Computed values

We ran r²SCAN on Y2Ge2O5 in P-3m1 (remark: doubtful: it includes the strain energy of another functional's geometry) and found that its formation energy per atom is -2.22 eV per atom.
We ran PBE on tetragonal barium indium niobate in P4/mmm (remark: doubtful: it includes the strain energy of another functional's geometry) and found that its formation energy per atom is -2.71 eV per atom.
We ran r²SCAN on monoclinic ordered PdTe0.5Se0.5S in P21 (remark: doubtful: it includes the strain energy of another functional's geometry) and found that its formation energy per atom is -0.31 eV per atom.
We ran PBE+D3(BJ) on monoclinic Se4 Sn1 V1 in P2/m and found that its formation energy per atom is -0.45 eV per atom.